According to r2SCAN on HSE06 geometries, a F–C defect pair (F$_\text{O}$–C$_\text{O}$) in baddeleyite (zirconium(IV) oxide) (charge 0, spin 1/2, on the O site with 4 Zr at a mean 2.21 Å and the O site with 3 Zr at a mean 2.09 Å, about C1 symmetry, nucleus: Zr with 6 O at 2.07 to 2.33 Å and 1 C at 2.20 Å, 2.2 Å from the atom with the most spin) (remark: this charge is never the stable one; the isotropic part lacks core polarization; in a test radical the isotropic part was over 25% off the all-electron value) has a Zr-91 spin-dipolar hyperfine constant A$_{dip}$ (A∥ = A$_{iso}$ + 2A_dip) of -3.04 MHz.
According to HSE06, N on O's site next to N on O's site in HfZrO4 (Pc) (polar orthorhombic phase, Hf and Zr in alternate (001) planes, charge -1, spin 1/2, on the O site with 2 Hf and 1 Zr at a mean 2.11 Å and the O site with 2 Hf and 2 Zr at a mean 2.19 Å, about C1 symmetry, nucleus: Zr with 5 O at 2.06 to 2.29 Å and 2 N at 2.09 to 2.21 Å, 2.21 Å from the atom with the most spin) (remark: this charge is never the stable one; the isotropic part lacks core polarization) has a Zr-91 spin-dipolar hyperfine constant A$_{dip}$ (A∥ = A$_{iso}$ + 2A_dip) of -0.24 MHz.